| Crystal | Space group | System | Functional | Result |
|---|---|---|---|---|
| ZrTaCSn | P-3m1 | O on the C site (OC) (next to 6 Zr), site fraction 1/8 | HISS | density of states within about 0.4 eV of the Fermi level 0.311 states/eV per atom |
| ZrTi3Zn8 | P3m1 | neutral Ti vacancy (VTi) (next to 1 Ti, 12 Zn and 3 Zr), 36-atom supercell | hybrid DFT (HSE06) | density of states within about 0.4 eV of the Fermi level 0.362 states/eV per atom; spin polarisation near the Fermi level -3.78 %; net spin moment of the cell 14.98 μB; largest spin moment on one atom 1.481 μB |